rhombohedral Ga₄Al₂PSb₅ in #146, (10-10)-plane biaxial strain: -4.5%, cell clamped out of plane by SevenNet-0 (machine-learned potential) -> energy relative to the unstrained cell 41.15 meV/atom, mean in-plane stress, positive in tension -5.613 GPa
cubic ZrPdAuIn in #216, -1% (111) biaxial strain by PBEsol -> volume 18 Å³ per atom
tetragonal LaY₄In₅ in #123 by r2SCAN -> theoretical band gap 0.0 eV
B1 TaC, (111)-plane biaxial strain: -3.6%, cell clamped out of plane by LAK -> theoretical band gap 0.0 eV
InAl4N2Sb3 in R3m by r2SCAN -> volume 22 Å³ per atom
AlB2-type WB2 in P6/mmm by MACE-MPA-0 (machine-learned potential) -> elastic constant C44 90.22 GPa, Poisson's ratio (Hill average) 0.271, longitudinal speed of sound in a polycrystal 5.859 km/s, transverse speed of sound in a polycrystal 3.283 km/s, elastic Debye temperature 527.8 K
orthorhombic WV₂C in #63 by PBEsol (remark: doubtful: two programs disagree under PBEsol) -> reflectance at 589 nm 54.55 %, refractive index at 589 nm 3.595, extinction coefficient at 589 nm 3.244, extinction coefficient at 193 nm 2.391
monoclinic PdNb₂Te₆ in #12, under uniaxial strain of -4.5% in the [010] direction by r2SCAN+rVV10 -> lattice constant a 13.88 Å, lattice constant b 3.414 Å, lattice constant c 11.37 Å, density 7.337 g/cm³, mean distance to the nearest neighbour 2.717 Å, shortest distance from Pd to its first shell of neighbours 2.634 Å